Simulation summary

compound; space group; theory; result
Zr5Sc3Pb8; Cm, No. 8; DFT (r2SCAN); "average distance between Sc and its 5 nearest neighbours 2.978 angstrom; average distance between Zr and its 5 nearest neighbours 2.993 angstrom"
Ba6Sc3AlO12; Amm2, No. 38; DFT (r2SCAN); average distance between Sc and its 5 nearest neighbours 2.080 angstrom
ScSbS3; C2/m; rev-vdW-DF2; average distance between Sc and its 5 nearest neighbours 2.634 angstrom
Lu2Sc2HfN4; Cm, No. 8; DFT (r2SCAN); "average distance between Sc and its 5 nearest neighbours 2.301 angstrom; average distance between Lu and its 5 nearest neighbours 2.322 angstrom"